Calculated properties

Formula, Space group, Case, Functional, Remark, Result
Pd₆Cu₅Ge, Immm, "neutral palladium antisite on the copper site (PdCu) (next to 6 Cu and 8 Pd), periodic cell with 24 atoms", r²SCAN, doubtful: the result may have an error that comes from the set-up or the analysis, mean outward NN displacement Δr around the defect 0.020 Å
SmBi₂O₄Br, P4/mmm, "neutral bismuth vacancy (VBi), periodic cell with 32 atoms", GGA-PBEsol, -, mean outward NN displacement Δr around the defect 0.333 Å; max. displacement of host atoms 0.348 Å